Calculated properties

transition state of the gas-phase protolysis Sc(Me-amd)3 + H2O2 → Sc(Me-amd)2(OOH) + HMe-amd, singlet path; HMe-amd: N,N'-dimethylacetamidine, Me-amd: N,N'-dimethylacetamidinate
functional: ωB97X-D3(BJ)
H-N distance (forming bond): 1.38 Å
H-N Mayer bond order (forming bond): 0.28

CH3CHI adsorbed on Ru(0001) precovered with 1.9 chd per nm², 1.59 nm² cell, chd: 1,3-cyclohexadiene
functional: rev-vdW-DF2
remark: an adsorbed state may be short-lived
net Bader charge on the adsorbate: -0.11 e
work function change on adsorption: 0.33 eV
highest harmonic wavenumber of the adsorbate: 3017 cm-1

oxygen vacancy near the a-HfO2/a-SiO2 interface, 5.5 Å into the amorphous SiO2 from interface 1
functional: TASK
remark: one site in one model; a metastable level in HSE06; the same calculation in HSE06 missed its lab check
transition level above valence band of amorphous HfO2 (+2/+1): 1.74 eV
transition level above valence band of amorphous HfO2 (+1/0): 0.20 eV

vapor-phase reaction of the amidinate Rh(Me-amd)(CO) with H2S yielding RhH(Me-amd)(SH)(CO), Me-amd: N,N'-dimethylacetamidinate
functional: PBE0-D3(BJ)//ωB97X-D3(BJ)
remark: the same calculation in ωB97M-V missed its lab check on activation energies
transition-state enthalpy at 298 K (relative to the separated reactants, singlet path, step 2 of 2): -115.7 kJ/mol

HfSe2 (P-3m1), cleavage on the (10-10) plane, 1T polytype, cut between atomic planes 1.08 Å apart, with Se outermost on both sides
functional: optB88-vdW on rescaled r²SCAN+rVV10 geometries
remark: not checked against measurements
relaxed work of separation (both faces together, in the 1×1 cell): 1.371 J/m²
rigid work of separation (both faces together, unrelaxed): 1.90 J/m²
peak traction (in rigid separation, estimated at r2SCAN+rVV10's peak opening): 12.4 GPa

bare (0001)-oriented cobalt surface, Cl atom (in Cl3OW; bonded to W, and to 2 Co of the surface) of reacted WOCl4 (split into Cl3OW (on Co) and Cl (on Co)), coverage 1.19 per nm²
functional: r²SCAN on r²SCAN+rVV10 geometries
remark: other products may be lower
Bader charge of Cl (ground state): -0.56 e
Bader charge of Cl (with the core hole, counting its charge): -0.05 e
adsorbate's gain of Bader electrons with the core hole (which overstates the charge transfer): 0.66

(100) slab in vacuum with 6 cation layers cleaved from bulk α-PbO2-type TiO2 (space group Pbcn), indexed on a 4.5 × 5.5 × 4.9 Å cell, with 1 H2O taken up on each face per 27 Å² cell
functional: LDA on r²SCAN+rVV10 geometries
remark: not checked against measurements; sensitive to the arrangement of H
magnitude of the difference between its faces' vacuum levels: 0.00 eV

cubic Y2O3 (Ia-3), Si on Y's site next to Zr on Y's site, charge +1, spin 1/2, on the Y site with 6 O at a mean 2.28 Å and the Y site with 6 O at a mean 2.28 Å, about C1 symmetry, nucleus: O with 1 Zr at 2.19 Å and 3 Y at 2.25 to 2.34 Å, 2.19 Å from the atom with the most spin
functional: HSE06
remark: this charge is never the stable one
isotropic ¹⁷O hyperfine coupling a: -8.01 MHz
axial ¹⁷O hyperfine coupling b (A∥ = a + 2b): -2.52 MHz
quadrupole coupling eQVzz/h of ¹⁷O: -1.10 MHz
field-gradient asymmetry η: 0.59
net spin on the atom (in its Voronoi cell): 0.046 electrons
net s spin on the atom (in its PAW sphere): 0.001 electrons

3C-SiC (F-43m), Fe on Si's site, 3C polytype, charge 0, spin 2, about C3v symmetry, nucleus: Si with 4 C at 1.88 to 1.89 Å, 3.07 Å from the atom with the most spin, mean of 3 alike
functional: DD-PBE0 on HSE06 geometries
remark: may be spin-contaminated
net spin on the atom (in its Voronoi cell): 0.012 electrons

bulk GaN (P63mc) in which antimony occupies 6.25% of the nitrogen positions (impurity density 2.7×10²¹ cm⁻³), periodic array of neutral dopants, at the undoped r2SCAN lattice, no spin-orbit coupling
functional: TASK on r²SCAN geometries
remark: not checked against measurements; the valence band edge is ill-defined
theoretical mean energy of the third-lowest impurity band in the gap (above the valence band edge): 1.59 eV
theoretical bottom of the third-lowest impurity band in the gap (above the valence band edge): 0.73 eV
theoretical top of the third-lowest impurity band in the gap (above the valence band edge): 2.25 eV
filling of the third-lowest impurity band in the gap: 100 %
share on Sb of the third-lowest impurity band in the gap: 42 %
share on Sb's neighbors of the third-lowest impurity band in the gap: 22 %

La/P co-substituted Pca2₁ Hf0.5Zr0.5O2 (La on 3.12% of cation sites, P on 3.12% of cation sites), stress-free, one quasi-random Hf15Zr15LaPO64 cell, lowest unconstrained path found for polarization reversal in 32 formula units
functional: HSE06 on r²SCAN+rVV10 geometries
theoretical band gap (at the transition state): 5.40 eV

gas-phase reaction GeCl4 + PH3 → GeCl3PH2 + HCl
functional: ωB97X-D3(BJ)
activation entropy at 298 K and 1 bar (from separated reactants, singlet path): -128.5 J/(mol K)
zero-point contribution to the activation enthalpy (from separated reactants, singlet path): 1.6 kJ/mol

HfO2(-111) (monoclinic, clean surface), surface O atom (bonded to 3 Hf, and to O of the adsorbate; 0.7 Å below the adsorbate-free surface's top heavy atom) beside adsorbed atomic O, coverage 0.76 per nm²
functional: r²SCAN ΔSCF on r²SCAN+rVV10 geometries
remark: its lab check passed, but had no case like this
initial-state part of the O 1s shift (relative to the substrate's own line): 2.00 eV

gas-phase dissociative ionization e⁻ + CoCp(thf) → Co(thf)⁺ + Cp + 2 e⁻, thf: tetrahydrofuran
functional: PBE0-D3(BJ)//ωB97X-D3(BJ)
remark: not checked against measurements
thermochemical threshold energy at 0 K: 9.10 eV

beta-Ga2O3 (C2/m), Cl–Li defect pair (Cl_O–Li_Ga), charge +1, spin 1, on the Ga site with 4 O at a mean 1.84 Å and the O site with 3 Ga at a mean 1.91 Å, about Cs symmetry, nucleus: Ga with 4 O at 1.83 to 1.86 Å, 3.19 Å from the atom with the most spin, mean of 2 alike
functional: HSE06
remark: the isotropic part lacks core polarization
isotropic ⁶⁹Ga hyperfine coupling a: -10.6 MHz
axial ⁶⁹Ga hyperfine coupling b (A∥ = a + 2b): 0.31 MHz

interstitial H in amorphous In-Si oxide (In:Si = 14:1), Fermi level at the conduction band minimum, against ½H2
functional: HSE06 (relaxed in HSE06)
remark: a learned potential made the glass; the activation energy is too high, to judge by measurements on In-Ga-Zn oxides
standard deviation over samples of the lowest formation energy plus long-range migration barrier (charge +1): 0.06 eV

SiH2(NEt2)2 adsorbed on fluorinated rutile SnO2(110), with 4.7 terminal F and 4.7 bridging F per nm², coverage 0.58 per nm², reacted: split into SiC8H21N2F (with F from the surface, unbound) and H (on Sn), 1 Si-H bond opened
functional: RPBE-D3//r²SCAN+rVV10
remark: not checked against measurements; depends on the slab's thickness; other products may be lower
reactive adsorption energy from the gas (negative if exothermic): -2.41 eV

F-terminated bixbyite In2O3(111) (3.4 F nm⁻²), reaction In* + 3 F* + 2 NMe3(g) → In vacancy + InF3(NMe3)2(g) at a top In atom (originally bonded to 3 O and 3 F), 1.78 nm² cell
functional: r²SCAN+rVV10
remark: not checked against measurements
overall reaction energy per atom removed: 3.42 eV

reaction Cu(Cp)* → Cu* + (Cp)* on Al/Cu-terminated θ-CuAl2(101)
functional: optB88-vdW//rev-vdW-DF2
remark: this method puts whole depositions too far uphill
reaction energy (each species adsorbed separately): 0.07 eV

Sb monomer on Mo(211)
functional: PBEsol
remark: the same calculation in r2SCAN+rVV10 missed its lab check on barriers
hopping diffusion barrier in the easiest direction: 0.493 eV
hopping diffusion barrier in the second easiest direction: 1.607 eV
barrier for exchange with a surface atom: 1.665 eV

Al8As7Sb (F-43m), Al-site B (B_Al), an ordered alloy, on the 16e site with 3 As + 1 Sb neighbours at a mean 2.49 Å, with the pure elements as reservoirs
functional: rev-vdW-DF2 with HSE06 band edges
remark: not checked against measurements
formation energy with Fermi level in mid gap: 1.63 eV
most stable charge with Fermi level in mid gap: 0.00 e

10-cation-layer free-standing (110) slab of NaCl-type GaN (Fm-3m), 2×2 cell, with 5 H2O taken up on each face per 50 Å² cell
functional: r²SCAN on r²SCAN+rVV10 geometries
remark: the same calculation in r2SCAN+rVV10 missed its lab check
surface energy (mean of both faces, relative to the crystal and free H2O at 0 K): -2.48 J/m²

AsIn (F-43m), (1 1 1) surface, 21.2 Å slab, with a stepped cut in a cell of 8.64 × 8.64 Å at 60°, on one of the slab's two faces, for the As atom 1.06 Å below the outermost atom
functional: r²SCAN
remark: may depend on the slab's thickness
Bader charge: -0.67 e
shortest As-In distance: 2.625 Å

Ru in place of one Si atom 5.4 Å below the Sc-terminated ScSi(010) surface, axes c < a < b
functional: RPBE on rescaled rev-vdW-DF2 geometries
remark: the same calculation in rev-vdW-DF2 missed its lab check on pure metals; run without spin, though it may be magnetic
substitution energy (Ru taken from solid Ru, Si returned to solid Si): 1.20 eV